According to harmonic transition-state theory on r2SCAN+rVV10//rev-vdW-DF2, the reaction Ru(hfac)2(CO)2* → Ru(CF3C(O)CC(CF3)O)(hfac)(CO)2* + H* on Ru(0001) precovered with 5.0 H per nm² (1.59 nm² cell, hfac: hexafluoroacetylacetonate) (remark: the same calculation in rev-vdW-DF2 missed its lab check on clean surfaces' barriers; the search may have missed a lower arrangement of the layer; any barrier to entering the layer is left out; may be too fast, as any rise to the separated fragments isn't counted) has a log10 of the reactive sticking coefficient at 300 °C, neglecting site blocking by the layer of 0.0.